Ba5Nb2O9 (I4/mmm, No. 139) | hybrid DFT (HSE06) | average volume per atom: 17 Å3/atom
WTe3O9 (R-3, No. 148) | r2SCAN+rVV10 | average volume per atom: 14 Å3/atom
PtBe5 (F-43m, No. 216), temperature: 300 | DFT (r2SCAN) | κL along c at 300 K (r2SCAN-BTE): 20.34 W m-1 K-1
PdPtBe4 (P4/mmm, No. 123) | DFT (r2SCAN) | D_calc: 9.04 g/cm³ | energy above the convex hull of competing phases: 128 meV atom⁻¹ | crystal binding energy relative to isolated atoms: 4.60 eV per atom | N(EF): 0.31 per eV per atom